DFT results

zinc titanium nitride (ZnTiN2) (P3m1) by TASK → electron band mass 1.72 mₑ